Relaxed structures from a DFT study of interstitial O near the interface of orthorhombic Hf0.5Zr0.5O2(100) on amorphous SiO2

They can include metastable forms and reference structures, such as a clean host or a free molecule. Learned potentials proposed many of the starting structures, and made any amorphous part.

A periodic cell (Hf25O175Si37Zr25), relaxed in r2SCAN:
262
Lattice="11.3069 0 0 0.0483 11.343 0 0 0 25.8547" pbc="T T T"
O 9.672 7.99 0
O 11.177 10.268 0.027
O 6.716 1.065 0.148
O 2.861 6.006 0.165
O 4.931 7.647 0.224
O 7.249 8.836 0.247
O 9.293 1.878 0.279
O 0.327 6.775 0.315
O 4.862 4.112 0.396
O 2.434 10.918 0.373
Zr 2.41 1.841 0.948
Zr 9.099 4.119 0.938
Hf 1.079 4.967 0.936
Hf 3.543 9.297 1.059
Zr 11.283 8.604 1.185
Zr 4.633 5.835 1.294
Zr 6.821 10.692 1.265
Hf 10.453 0.607 1.431
Hf 5.899 2.775 1.351
Hf 8.218 7.397 1.394
O 8.787 10.733 1.73
O 4.241 1.59 1.771
O 10.903 3.681 1.818
O 6.586 6.19 1.848
O 1.85 8.44 1.876
O 7.678 3.318 2.421
O 2.015 3.413 2.43
O 5.309 10.084 2.4
O 0.927 1.087 2.46
O 8.887 5.606 2.575
O 9.901 7.924 2.555
O 6.476 1.02 2.73
O 3.202 5.585 2.669
O 4.15 7.916 2.654
O 11.027 10.233 2.682
O 0.691 6.118 2.932
O 5.277 4.023 2.999
O 7.473 8.668 2.961
O 2.999 10.717 3.028
O 9.776 1.614 3.104
Zr 4.59 0.51 3.616
Zr 0.251 2.852 3.611
Zr 7.05 5.115 3.645
Zr 2.411 7.328 3.619
Zr 9.259 9.695 3.719
Hf 7.937 1.812 4.01
Hf 3.416 4.077 4.019
Hf 10.296 6.3 4.01
Hf 5.638 8.59 3.958
Hf 1.246 10.881 3.981
O 3.468 1.983 4.445
O 10.316 4.234 4.507
O 5.809 6.528 4.46
O 1.228 8.791 4.494
O 8.073 11.098 4.511
O 0.492 1.284 5.041
O 5.049 10.336 5.028
O 7.284 3.556 5.058
O 2.737 5.815 5.13
O 9.559 8.091 5.054
O 1.662 3.558 5.229
O 8.459 5.828 5.214
O 6.159 1.298 5.31
O 3.932 8.08 5.259
O 10.702 10.381 5.269
O 4.67 4.251 5.71
O 0.165 6.515 5.719
O 6.948 8.807 5.671
O 2.453 11.079 5.72
O 9.15 2.008 5.753
Zr 2.284 1.805 6.286
Zr 9.101 4.081 6.294
Zr 4.566 6.344 6.282
Zr 0.059 8.632 6.277
Zr 6.841 10.893 6.281
Hf 10.356 0.63 6.615
Hf 5.857 2.88 6.65
Hf 8.114 7.427 6.59
Hf 3.632 9.676 6.611
Hf 1.353 5.138 6.662
O 6.423 6.221 7.103
O 1.918 8.538 7.119
O 4.123 1.737 7.161
O 10.939 3.965 7.166
O 8.673 10.819 7.153
O 0.819 1.135 7.636
O 9.879 7.959 7.646
O 7.622 3.428 7.722
O 3.14 5.655 7.704
O 5.388 10.232 7.655
O 8.775 5.687 7.841
O 11.032 10.224 7.837
O 6.508 1.165 7.938
O 1.977 3.399 7.938
O 4.27 7.979 7.866
O 0.744 6.272 8.347
O 7.499 8.546 8.329
O 9.754 1.731 8.41
O 5.235 3.949 8.416
O 3.035 10.811 8.376
Zr 4.721 0.651 8.924
Zr 6.942 5.215 8.915
Zr 2.492 7.447 8.888
Zr 9.196 9.759 8.906
Zr 0.165 2.887 8.966
Hf 10.198 6.431 9.184
Hf 1.187 10.852 9.173
Hf 7.925 1.915 9.334
Hf 3.414 4.061 9.337
Hf 5.698 8.698 9.283
O 1.201 8.8 9.649
O 5.693 6.607 9.681
O 10.302 4.362 9.813
O 3.496 1.976 9.931
O 8.113 11.24 9.892
O 0.574 1.228 10.197
O 9.589 8.161 10.237
O 5.131 10.469 10.247
O 2.723 5.841 10.267
O 7.3 3.696 10.427
O 8.407 5.974 10.41
O 10.657 10.41 10.386
O 3.893 8.209 10.546
O 6.123 1.482 10.598
O 1.605 3.564 10.633
O 11.295 6.548 11.021
O 7.003 8.961 10.96
O 9.19 2.187 11.064
O 4.645 4.289 11.055
O 2.279 10.872 11.144
Zr 0.111 8.686 11.444
Zr 2.233 1.593 11.525
Zr 9.052 4.274 11.499
Zr 4.46 6.409 11.456
Zr 6.665 10.996 11.588
Hf 10.181 0.54 11.778
Hf 1.243 5.295 11.866
Hf 8.239 7.566 11.852
Hf 5.919 3.067 12.121
O 6.391 6.375 12.163
O 1.825 8.215 12.271
Hf 3.341 9.493 12.306
O 10.893 3.976 12.517
O 8.526 10.944 12.556
O 0.431 1.508 12.729
O 3.02 5.835 12.851
O 9.893 8.198 12.894
O 11.079 10.285 12.941
O 3.553 1.094 12.954
O 8.799 5.815 12.998
O 6.155 1.251 13.106
O 5.154 10.41 13.063
O 7.479 3.816 13.231
O 4.63 7.759 13.19
O 1.956 3.363 13.285
O 8.992 0.682 13.427
Si 0.356 2.933 13.473
O 7.302 8.283 13.548
O 4.608 3.474 13.621
Si 6.115 7.238 13.583
Si 4.842 0.527 13.775
O 0.813 5.86 13.803
Si 10.371 9.287 14.028
Si 7.836 5.159 14.157
O 2.699 9.887 14.162
Si 2.295 6.147 14.344
Si 3.222 3.558 14.407
O 6.502 6.018 14.625
O 0.321 8.704 14.849
O 11.096 2.756 14.922
O 9.229 9.599 15.13
O 2.937 4.929 15.206
O 2.567 7.472 15.2
Si 1.89 8.949 15.186
O 4.798 0.692 15.398
O 2.892 2.374 15.47
O 8.719 4.989 15.495
O 0.382 0.305 15.976
Si 11.085 1.778 16.211
Si 4.127 1.841 16.366
O 5.075 3.165 16.542
O 9.545 7.354 16.463
O 9.531 1.591 16.602
Si 9.239 8.947 16.628
Si 9.431 5.768 16.739
O 1.816 9.572 16.699
O 10.821 5.001 17.07
Si 0.571 10.506 17.146
O 7.513 3.089 17.324
O 0.566 2.616 17.351
O 7.812 9.144 17.429
O 10.476 9.692 17.394
Si 6.053 3.59 17.76
O 3.693 1.395 17.868
Si 8.709 2.171 17.859
Si 11.097 3.799 18.14
O 8.645 5.573 18.122
O 6.104 5.165 18.163
O 0.886 11.33 18.507
O 8.074 0.936 18.67
O 9.741 3.089 18.722
Si 7.093 8.914 18.895
Si 7.349 5.812 19.019
O 5.575 2.744 19.052
O 5.475 9.053 19.176
Si 4.263 1.846 19.34
O 7.33 7.384 19.315
O 0.678 4.32 19.356
O 1.284 6.899 19.691
O 7.797 9.959 19.908
Si 8.449 0.065 19.974
Si 0.321 10.948 19.973
O 4.714 0.529 20.134
O 0.551 9.369 20.079
O 10.074 11.255 20.08
O 3.3 2.661 20.38
O 7.482 5.058 20.436
Si 1.169 5.436 20.379
O 3.089 8.734 20.403
Si 1.556 8.236 20.573
Si 4.697 8.789 20.6
O 2.637 5.101 20.934
O 0.992 0.437 21.137
O 5.086 4.362 21.199
O 7.982 0.888 21.258
O 5.189 7.434 21.345
Si 3.575 3.903 21.425
Si 4.692 0.155 21.715
Si 6.586 4.613 21.701
O 0.182 5.526 21.665
O 5.077 9.929 21.693
O 1.088 7.938 22.103
O 7.217 3.253 22.275
O 3.265 0.408 22.368
Si 7.237 1.656 22.43
Si 1.694 0.649 22.559
O 5.746 1.05 22.551
O 6.496 5.765 22.841
Si 0.454 6.623 22.832
Si 5.457 7.012 22.891
O 3.386 3.661 23.023
O 1.398 2.131 23.144
O 4.081 6.668 23.652
O 10.398 6.782 23.679
O 6.16 8.214 23.744
O 1.226 10.92 23.671
O 8.092 1.386 23.783
O 1.607 6.197 23.866
Si 2.51 2.847 24.125
Si 2.819 6.939 24.666
O 3.305 1.727 24.961
O 2.649 8.47 25.157
Si 5.867 8.673 25.248
Si 7.917 1.899 25.279
Si 10.18 6.445 25.265
Si 1.13 11.1 25.258
O 1.866 3.584 25.475
O 10.673 4.793 25.511
O 7.425 3.404 25.632
O 5.194 10.1 25.627
O 0.581 1.226 25.781
O 8.63 5.9 25.808

A periodic cell (Hf25O175Si37Zr25, charge -2), relaxed in r2SCAN:
262
Lattice="11.3069 0 0 0.0483 11.343 0 0 0 25.8547" pbc="T T T"
O 9.682 7.991 0.004
O 11.184 10.258 0.014
O 6.719 1.07 0.141
O 2.873 6.007 0.163
O 4.937 7.646 0.233
O 7.258 8.843 0.248
O 9.3 1.888 0.27
O 0.349 6.79 0.3
O 4.873 4.133 0.38
O 2.438 10.921 0.365
Zr 2.397 1.848 0.969
Zr 9.102 4.132 0.953
Hf 1.089 4.989 0.978
Hf 3.552 9.319 1.098
Zr 11.293 8.608 1.198
Zr 4.636 5.838 1.32
Zr 6.826 10.703 1.279
Hf 10.454 0.613 1.433
Hf 5.889 2.791 1.352
Hf 8.223 7.403 1.406
O 8.79 10.742 1.715
O 4.234 1.608 1.764
O 10.906 3.693 1.815
O 6.593 6.197 1.844
O 1.862 8.439 1.867
O 0.932 1.09 2.439
O 7.67 3.328 2.414
O 2.006 3.416 2.435
O 5.31 10.081 2.401
O 8.888 5.615 2.576
O 9.905 7.931 2.556
O 6.461 1.03 2.715
O 3.174 5.579 2.66
O 4.152 7.909 2.664
O 11.031 10.242 2.667
O 0.681 6.128 2.914
O 5.268 4.051 2.979
O 7.474 8.677 2.953
O 3.009 10.719 2.994
O 9.77 1.629 3.075
Zr 4.591 0.527 3.635
Zr 0.242 2.864 3.629
Zr 2.422 7.324 3.646
Zr 7.051 5.131 3.666
Zr 9.265 9.701 3.732
Hf 7.928 1.832 4.01
Hf 3.415 4.086 4.047
Hf 10.298 6.306 4.034
Hf 5.646 8.596 3.98
Hf 1.26 10.887 3.98
O 3.47 1.999 4.435
O 10.325 4.253 4.506
O 5.809 6.535 4.453
O 1.243 8.795 4.476
O 8.073 11.116 4.483
O 0.496 1.286 4.992
O 5.052 10.351 5.028
O 7.271 3.574 5.054
O 2.734 5.818 5.132
O 9.553 8.097 5.053
O 1.656 3.564 5.24
O 8.461 5.839 5.223
O 10.723 10.368 5.229
O 6.152 1.32 5.29
O 3.936 8.086 5.264
O 9.157 2.042 5.686
O 4.674 4.263 5.707
O 0.18 6.523 5.707
O 6.937 8.813 5.664
O 2.478 11.094 5.692
Zr 2.28 1.827 6.329
Zr 9.081 4.1 6.331
Zr 4.552 6.352 6.318
Zr 0.076 8.632 6.277
Zr 6.834 10.929 6.298
Hf 10.337 0.638 6.558
Hf 8.101 7.449 6.619
Hf 3.647 9.696 6.631
Hf 5.867 2.895 6.693
Hf 1.343 5.121 6.722
O 6.423 6.235 7.104
O 1.923 8.592 7.12
O 8.68 10.774 7.072
O 4.129 1.765 7.177
O 10.902 3.982 7.201
O 0.783 1.129 7.539
O 9.88 7.996 7.637
O 7.621 3.475 7.736
O 3.126 5.679 7.697
O 5.407 10.251 7.67
O 11.035 10.226 7.79
O 6.556 1.18 7.909
O 8.78 5.736 7.871
O 4.255 7.995 7.874
O 1.959 3.41 7.966
O 9.679 1.679 8.25
O 0.741 6.347 8.313
O 7.501 8.563 8.335
O 5.225 3.974 8.417
O 3.061 10.834 8.354
Zr 6.942 5.242 8.94
Zr 2.49 7.445 8.911
Zr 9.224 9.787 8.862
Zr 4.77 0.675 8.965
Zr 11.267 2.84 9.043
Hf 1.216 10.849 9.103
Hf 10.214 6.558 9.224
Hf 5.689 8.726 9.331
Hf 3.397 4.005 9.396
Hf 7.948 1.881 9.488
O 1.166 8.803 9.633
O 5.668 6.612 9.669
O 8.122 11.211 9.836
O 10.45 4.598 9.863
O 0.834 1.263 9.994
O 3.489 1.975 9.984
O 2.735 5.822 10.252
O 9.611 8.293 10.278
O 5.119 10.498 10.306
O 10.668 10.582 10.347
O 7.398 3.72 10.447
O 8.434 6.08 10.428
O 5.987 1.545 10.467
O 9.771 2.365 10.579
O 3.863 8.204 10.581
O 1.616 3.574 10.719
O 0.069 6.712 11.015
O 6.873 8.87 10.964
O 4.749 4.291 11.062
O 2.172 10.789 11.128
Zr 9.099 4.369 11.447
Zr 2.159 1.561 11.511
Zr 4.498 6.373 11.465
Zr 0.163 8.839 11.469
Hf 9.784 0.452 11.749
Zr 6.757 11.032 11.698
O 7.979 1.467 11.812
Hf 1.19 5.323 11.827
Hf 8.256 7.742 11.927
Hf 6.035 2.954 12.112
O 6.429 6.408 12.169
Hf 3.365 9.549 12.293
O 8.518 10.353 12.325
O 1.809 8.316 12.364
O 0.194 1.516 12.549
O 10.85 4.042 12.56
O 2.972 5.825 12.802
O 3.393 0.821 12.985
O 8.805 5.873 12.987
O 10.029 8.173 12.953
O 10.951 10.456 13.018
O 5.194 10.31 13.134
O 5.982 1.205 13.185
O 4.615 7.678 13.241
O 1.894 3.221 13.291
O 7.528 3.819 13.258
Si 0.272 2.877 13.39
O 4.54 3.347 13.533
Si 6.115 7.206 13.606
O 7.298 8.26 13.663
Si 4.719 0.397 13.82
O 0.796 5.848 13.798
Si 10.366 9.334 14.043
Si 7.864 5.176 14.13
O 2.793 9.852 14.238
Si 2.283 6.122 14.31
Si 3.187 3.487 14.352
O 6.508 5.975 14.638
O 11.047 2.665 14.862
O 0.333 8.833 14.897
O 2.942 4.881 15.135
O 2.511 7.42 15.231
Si 1.923 8.936 15.211
O 9.22 9.639 15.159
O 4.714 0.602 15.454
O 2.872 2.359 15.49
O 8.754 5.005 15.48
O 0.415 0.289 15.987
Si 11.108 1.761 16.188
Si 4.097 1.806 16.371
O 5.096 3.098 16.538
O 9.553 7.374 16.483
O 9.557 1.554 16.613
Si 9.245 8.964 16.638
Si 9.444 5.781 16.721
O 1.843 9.544 16.752
O 10.84 5.03 17.076
Si 0.59 10.486 17.153
O 0.579 2.64 17.306
O 7.534 3.053 17.338
O 7.816 9.164 17.442
O 10.478 9.7 17.422
Si 6.063 3.548 17.747
O 3.662 1.407 17.896
Si 8.742 2.15 17.865
Si 11.119 3.811 18.117
O 6.11 5.128 18.142
O 8.651 5.563 18.105
O 0.821 0.004 18.509
O 8.124 0.914 18.692
O 9.774 3.085 18.71
Si 7.099 8.91 18.897
Si 7.349 5.794 18.99
O 5.582 2.728 19.059
O 5.487 9.069 19.195
O 0.699 4.321 19.344
O 7.31 7.367 19.281
Si 4.259 1.846 19.352
O 1.309 6.901 19.692
O 7.822 9.933 19.926
Si 8.471 0.042 20
Si 0.341 10.953 19.98
O 4.707 0.525 20.145
O 0.591 9.376 20.065
O 10.091 11.231 20.15
O 3.312 2.662 20.405
O 7.484 5.06 20.418
Si 1.184 5.435 20.377
O 3.112 8.731 20.433
Si 1.574 8.236 20.579
Si 4.72 8.798 20.623
O 2.651 5.101 20.934
O 1.026 0.447 21.131
O 5.095 4.364 21.21
O 7.97 0.868 21.269
Si 3.585 3.907 21.446
O 5.221 7.443 21.359
Si 4.697 0.164 21.729
Si 6.6 4.619 21.695
O 0.196 5.528 21.66
O 5.101 9.942 21.712
O 1.077 7.946 22.096
O 7.243 3.256 22.253
O 3.273 0.404 22.386
Si 7.244 1.662 22.437
Si 1.703 0.661 22.57
O 5.744 1.078 22.552
O 6.523 5.768 22.835
Si 0.466 6.624 22.837
Si 5.478 7.013 22.908
O 3.391 3.672 23.04
O 1.408 2.148 23.137
O 4.099 6.659 23.652
O 10.409 6.777 23.679
O 1.22 10.93 23.666
O 8.096 1.397 23.785
O 1.635 6.207 23.849
O 6.173 8.216 23.759
Si 2.51 2.858 24.146
Si 2.838 6.947 24.676
O 3.301 1.728 24.961
O 2.673 8.481 25.144
Si 7.92 1.91 25.288
Si 10.192 6.45 25.276
Si 5.869 8.677 25.268
Si 1.132 11.1 25.261
O 1.866 3.594 25.488
O 10.684 4.807 25.523
O 7.429 3.415 25.624
O 5.199 10.106 25.631
O 0.578 1.227 25.766
O 8.635 5.905 25.805

A periodic cell (Hf25O175Si37Zr25, charge -1, net moment 1 μB), relaxed in r2SCAN:
262
Lattice="11.3069 0 0 0.0483 11.343 0 0 0 25.8547" pbc="T T T"
O 11.181 10.253 0.011
O 6.72 1.061 0.138
O 2.863 5.999 0.158
O 4.926 7.644 0.225
O 7.25 8.828 0.244
O 9.3 1.877 0.268
O 0.337 6.772 0.3
O 4.869 4.117 0.38
O 2.437 10.914 0.358
Zr 2.404 1.834 0.949
Zr 9.102 4.115 0.941
Hf 1.083 4.971 0.955
Hf 3.547 9.305 1.079
Zr 11.292 8.596 1.18
Hf 5.893 2.776 1.343
Zr 4.633 5.831 1.3
Zr 6.826 10.69 1.263
Hf 10.456 0.599 1.421
Hf 8.222 7.39 1.394
O 8.791 10.726 1.715
O 4.24 1.589 1.757
O 10.908 3.68 1.811
O 6.587 6.19 1.842
O 1.856 8.432 1.872
O 0.934 1.075 2.432
O 7.674 3.313 2.408
O 2.012 3.402 2.433
O 5.315 10.066 2.391
O 9.909 7.916 2.548
O 8.888 5.602 2.574
O 6.468 1.011 2.717
O 3.186 5.571 2.656
O 4.152 7.9 2.658
O 11.032 10.226 2.666
O 0.69 6.115 2.917
O 5.273 4.031 2.982
O 7.481 8.661 2.954
O 3.011 10.706 2.988
O 9.776 1.615 3.071
Zr 4.593 0.506 3.616
Zr 0.251 2.845 3.611
Zr 2.418 7.314 3.632
Zr 7.053 5.114 3.651
Zr 9.269 9.681 3.718
Hf 7.936 1.814 3.998
Hf 3.416 4.074 4.027
Hf 10.303 6.294 4.019
Hf 5.649 8.578 3.96
Hf 1.262 10.867 3.964
O 3.489 1.987 4.433
O 10.334 4.239 4.5
O 5.816 6.521 4.458
O 1.248 8.783 4.485
O 8.092 11.098 4.497
O 0.505 1.266 4.984
O 7.278 3.555 5.042
O 5.064 10.33 5.012
O 2.744 5.808 5.13
O 9.562 8.079 5.051
O 1.668 3.548 5.239
O 8.468 5.82 5.221
O 10.72 10.351 5.24
O 6.169 1.295 5.303
O 3.942 8.076 5.26
O 9.175 2.027 5.678
O 4.678 4.254 5.705
O 0.188 6.515 5.707
O 6.957 8.799 5.659
O 2.492 11.082 5.678
Zr 2.293 1.802 6.301
Zr 9.106 4.078 6.299
Zr 4.569 6.346 6.302
Zr 0.072 8.617 6.28
Zr 6.848 10.887 6.275
Hf 10.361 0.625 6.55
Hf 8.119 7.427 6.613
Hf 3.653 9.684 6.611
Hf 5.85 2.885 6.654
Hf 1.358 5.123 6.697
O 6.429 6.229 7.115
O 1.926 8.588 7.127
O 8.674 10.819 7.141
O 4.134 1.75 7.174
O 10.933 3.995 7.178
O 0.807 1.106 7.53
O 9.886 7.969 7.647
O 5.408 10.232 7.646
O 7.62 3.438 7.7
O 3.146 5.655 7.705
O 11.027 10.22 7.813
O 6.535 1.149 7.924
O 8.778 5.699 7.865
O 4.268 7.981 7.861
O 1.963 3.393 7.977
O 9.734 1.751 8.218
O 0.748 6.312 8.33
O 7.516 8.582 8.32
O 5.246 3.944 8.423
O 3.077 10.844 8.351
Zr 6.953 5.219 8.949
Zr 2.496 7.449 8.901
Zr 9.234 9.784 8.896
Zr 4.764 0.66 8.962
Zr 0.055 2.87 9
Hf 1.228 10.84 9.117
Hf 10.207 6.477 9.225
Hf 7.939 1.919 9.293
Hf 5.701 8.708 9.288
Hf 3.412 4.038 9.376
O 1.188 8.794 9.644
O 5.701 6.62 9.681
O 10.393 4.494 9.865
O 0.849 1.269 9.991
O 3.602 1.997 10.017
O 8.265 11.304 9.978
O 5.133 10.47 10.249
O 2.741 5.844 10.262
O 9.602 8.232 10.26
O 7.397 3.651 10.408
O 8.406 5.998 10.433
O 10.714 10.522 10.382
O 9.67 2.22 10.546
O 3.879 8.221 10.55
O 6.212 1.457 10.595
O 1.659 3.578 10.691
O 6.987 8.933 10.924
O 0.046 6.655 11.022
O 4.732 4.336 11.052
O 2.237 10.823 11.121
Zr 2.207 1.569 11.511
Zr 9.091 4.211 11.549
Zr 4.472 6.43 11.463
Zr 0.148 8.78 11.46
Zr 6.711 10.946 11.673
Hf 9.873 0.478 11.788
Hf 1.23 5.322 11.846
Hf 8.255 7.588 11.856
Hf 5.941 3.048 12.135
O 6.39 6.455 12.191
O 1.819 8.286 12.329
Hf 3.345 9.556 12.343
O 8.779 2.265 12.404
O 0.293 1.496 12.549
O 10.928 4.038 12.513
O 8.427 10.871 12.584
O 3.017 5.833 12.843
O 9.927 8.21 12.902
O 3.459 0.891 12.982
O 8.778 5.821 13.026
O 10.963 10.402 13.002
O 6.083 1.251 13.131
O 5.194 10.365 13.129
O 4.597 7.805 13.194
O 1.898 3.249 13.301
Si 0.284 2.864 13.387
O 7.234 3.968 13.353
O 7.305 8.378 13.519
O 4.495 3.352 13.554
Si 6.101 7.353 13.582
Si 4.804 0.486 13.799
O 0.809 5.872 13.792
Si 10.333 9.311 14.04
Si 7.757 5.266 14.191
O 2.716 9.876 14.23
Si 2.289 6.127 14.335
Si 3.152 3.49 14.394
O 6.484 6.201 14.69
O 11.035 2.656 14.843
O 0.301 8.753 14.856
O 2.909 4.881 15.177
O 2.532 7.44 15.227
Si 1.877 8.929 15.21
O 9.201 9.616 15.16
O 4.782 0.671 15.427
O 2.862 2.343 15.511
O 8.637 5.036 15.532
O 0.374 0.277 15.978
Si 11.072 1.754 16.175
Si 4.115 1.825 16.38
O 9.53 7.369 16.499
O 9.52 1.56 16.589
O 5.066 3.15 16.554
Si 9.216 8.958 16.651
O 1.787 9.534 16.739
Si 9.403 5.78 16.752
O 10.796 4.999 17.041
Si 0.553 10.491 17.158
O 0.552 2.627 17.29
O 7.512 3.065 17.33
O 7.786 9.156 17.446
O 10.446 9.702 17.425
Si 6.054 3.574 17.761
O 3.695 1.385 17.892
Si 8.711 2.147 17.851
Si 11.089 3.797 18.102
O 6.115 5.15 18.164
O 8.664 5.571 18.164
O 0.806 0.001 18.509
O 8.09 0.909 18.669
O 9.751 3.067 18.702
Si 7.075 8.911 18.909
Si 7.347 5.804 19.031
O 5.581 2.741 19.065
O 5.46 9.058 19.192
O 0.67 4.322 19.32
O 7.308 7.378 19.316
Si 4.271 1.84 19.355
O 1.273 6.897 19.682
O 7.789 9.947 19.929
Si 8.443 0.052 19.986
Si 0.313 10.951 19.979
O 0.559 9.374 20.073
O 10.065 11.238 20.128
O 4.732 0.528 20.153
O 3.304 2.652 20.392
Si 1.158 5.427 20.359
O 3.083 8.718 20.416
O 7.474 5.059 20.452
Si 1.546 8.228 20.57
Si 4.689 8.783 20.615
O 2.627 5.09 20.911
O 0.997 0.447 21.13
O 7.954 0.895 21.25
O 5.074 4.37 21.204
Si 3.566 3.903 21.428
O 5.194 7.429 21.352
Si 4.69 0.151 21.732
Si 6.573 4.612 21.713
O 0.178 5.511 21.651
O 5.062 9.922 21.711
O 1.064 7.93 22.093
O 7.198 3.247 22.283
O 3.26 0.413 22.369
Si 7.229 1.651 22.44
Si 1.689 0.655 22.559
O 5.743 1.037 22.578
Si 0.449 6.607 22.826
O 6.49 5.76 22.854
Si 5.455 7.01 22.901
O 3.371 3.671 23.024
O 1.391 2.137 23.139
O 4.074 6.668 23.649
O 10.393 6.761 23.671
O 6.159 8.212 23.748
O 1.22 10.917 23.658
O 8.101 1.383 23.778
O 1.61 6.193 23.851
Si 2.502 2.85 24.13
Si 2.813 6.939 24.668
O 3.3 1.725 24.95
O 2.643 8.47 25.152
Si 1.131 11.09 25.249
Si 7.922 1.898 25.277
Si 10.183 6.435 25.265
Si 5.863 8.669 25.255
O 1.863 3.581 25.482
O 10.678 4.79 25.512
O 7.429 3.401 25.621
O 5.195 10.099 25.624
O 0.579 1.217 25.761
O 8.631 5.891 25.804
O 9.676 7.98 25.849
